Compound; Space group; System; Functional; Remark; Result
orthorhombic TiPSe; Immm, orthorhombic; -; DFT-PBEsol; -; "lattice constant a 3.342 Å; lattice constant b 4.821 Å; lattice constant c 11.97 Å; density 5.435 g/cm³; mean distance to the nearest neighbour 2.484 Å"
orthorhombic C2H6Cl5TaTe; Cmc21, orthorhombic; -; r2SCAN+rVV10; doubtful; mean electron mass 4.91 electron masses
Rb2AsSiH; P21/m; -; DFT (LDA); -; computed smallest direct gap 0.441 eV
PbGeAs2; I-42d; at 4 GPa; DFT-r2SCAN; -; "lattice constant a 6.979 Å; lattice constant c 7.957 Å; density 7.365 g/cm³; mean distance to the nearest neighbour 2.538 Å; shortest distance from Ge to its first shell of neighbours 2.396 Å; longest distance from Ge to its first shell of neighbours 2.396 Å"
Mg3Cd3Se4Te2; P3m1; -; DFT-PBEsol; -; "lattice constant a 4.362 Å; lattice constant c 21.32 Å; density 4.638 g/cm³; mean distance to the nearest neighbour 2.630 Å"
ZnY2Pd3; P4/mmm; -; DFT-HSE06; doubtful: the k-mesh, or the interpolation on it, may be too coarse; density of states within about 0.2 eV of the Fermi level 0.503 states/eV per atom
SrPtBr6; R-3; on the lattice of SrNiBr6; DFT-r2SCAN; -; computed band gap 1.52 eV
rhombohedral CaZrN2; R-3m, rhombohedral; -; r2SCAN+SOC; -; energy of formation -1.77 eV per atom
monoclinic IrCu3; C2/m, monoclinic; -; SevenNet-0 (machine-learned potential); -; energy of formation 0.07 eV per atom
Au2SnBi; Cm; -; rMS-RPBEl; doubtful: it includes the strain energy of another functional's geometry; energy of formation -0.16 eV per atom
CS2; Pbcn; at 2 GPa; r2SCAN+D3(BJ); -; enthalpy relative to the P42/mnm structure -10.93 meV/atom
rhombohedral SrTiH4; R-3m, rhombohedral; -; vdW-DF-cx; -; "elastic constant C33 178.3 GPa; elastic constant C44 48.50 GPa; Poisson's ratio (Hill average) 0.287; longitudinal speed of sound in a polycrystal 5.767 km/s; transverse speed of sound in a polycrystal 3.149 km/s; elastic Debye temperature 477.9 K"